Calculated properties

Mn substituting for Sc at the Σ3 (112)[1-10] symmetric tilt grain boundary in L12 Al3Sc, 0.61 solute atoms per nm²; r2SCAN meta-GGA; shortest Mn-Al contact: 2.64 Å; grain boundary expansion relative to the clean boundary, measured along the boundary normal: -0.06 Å; Mn impurity moment: 3.13 μ_B